{"compound": "SbGaO₂S", "space_group": "P4mm", "method": "MS1", "electron band mass [m_e]": 0.33}
{"compound": "Zn₄CdMgO₆", "space_group": "P3m1", "method": "HSE06", "electron band mass [m_e]": 0.29}
{"compound": "RuMg₂H₆", "space_group": "Fm-3m", "method": "MS2", "electron band mass [m_e]": 0.75}
{"compound": "thiourea (CH₄N₂S)", "space_group": "Pmc2₁", "method": "TASK", "electron band mass [m_e]": 2.56}
{"compound": "aluminum monoxide (AlO)", "space_group": "Imm2", "system": "at the lattice parameters of GaO", "method": "HSE12s", "electron band mass [m_e]": 0.75}
{"compound": "Al₃Ga₄As₇", "space_group": "R3", "system": "pressure: 4 GPa", "method": "LDA", "remark": "doubtful: the result may owe much to the strain of another method's geometry", "electron band mass [m_e]": 0.33}
{"compound": "InSiTe₃", "system": "sheet", "method": "TASK", "electron band mass [m_e]": 0.38}
{"compound": "SiH₈", "space_group": "I-4m2", "method": "MS1", "remark": "doubtful", "electron band mass [m_e]": 1.15}